Calculated properties

HSE06 on r2SCAN geometries gives an O atom (bonded to 1 Ga and 2 Zn; to 1 Ga and 3 Zn without the defect; 2.81 Å from the defect) at an O vacancy holding two H (charge 0; as two H on metals; the missing O was bonded to 3 In and 1 Zn; nearest metals In at 2.1 Å, In at 2.3 Å, Zn at 2.3 Å, In at 2.4 Å and Zn at 2.9 Å) in amorphous InGaZnO4 (remark: such values missed their lab check; a learned potential made the glass; includes a lasting rearrangement of the glass) a C_Q(¹⁷O) of 4.33 MHz.